Simulation summary

Calculations on a neutral Ga-on-Ni antisite in UNiGa5 [P4/mmm] (28-atom cell, from the pure elements) with PET-OMat-S (machine-learned potential) (remark: not the ground state) yield a formation energy E_f of 1.71 eV.
With r2SCAN meta-GGA, we obtain for the point defect Pd_In^{0} in PtPd2In intermetallic [No. 123] (relative to the pure elements, supercell of 32 atoms) a formation energy E_f of 1.87 eV.
With TPSS, we obtain for the point defect V_Sb^{0} (site 3 of 5) in Al6AsSb5 [No. 8] (relative to the pure elements, supercell of 48 atoms) (remark: doubtful: it includes the strain energy of another functional's geometry) a formation energy E_f of 3.34 eV.
Calculations on the point defect Ti_Zr^{0} (8-fold site) in Zr3TiO8 (zirconium titanium oxide) [No. 121] (relative to the pure elements, supercell of 24 atoms) with DFT (PBEsol) yield a formation energy E_f of 2.30 eV.
Calculations on the point defect Te_Ti^{0} in a sheet of TiGeTe4 (relative to the pure elements, supercell of 36 atoms) with r²SCAN+D3(BJ) (remark: doubtful: it includes the strain energy of another functional's geometry) yield a formation energy E_f of 3.63 eV.
Calculations on the point defect V_Na^{0} in RbNaO (rubidium sodium oxide) [No. 129] (relative to the pure elements, supercell of 24 atoms) with MACE-MPA-0 (machine-learned potential) yield a formation energy E_f of 1.01 eV.
With r²SCAN+D3(BJ), we obtain for the point defect C_i^{0} in Zr3TaS8 (zirconium tantalum sulfide) [No. 166] (relative to the pure elements, supercell of 24 atoms) a formation energy E_f of 2.27 eV.
With r2SCAN meta-GGA, we obtain for the point defect V_Y^{0} (site 2 of 3) in Y5Sc3As8 (yttrium scandium arsenide) [No. 166] (relative to the pure elements, supercell of 32 atoms) a formation energy E_f of 6.87 eV.